Simulation summary

When TaPt5 (space group Cmmm) is calculated with GGA-PBEsol, the formation enthalpy is -0.54 eV per atom.

We ran GGA-PBEsol on the (110) face of Ti3TaCoAl5 (space group P4mm) (5.9 Å film) and found that its work function φ is 4.24 eV.

We ran GGA-PBEsol on Al4NP3 (space group R3m) and found that its lowest zone-center optical phonon frequency (negative if imaginary) is 78.07 cm⁻¹.

We ran PET-OMat-S (machine-learned potential) on BaRhAg2In4 (space group R-3m) and found that its average volume per atom is 25.1 A^3/atom.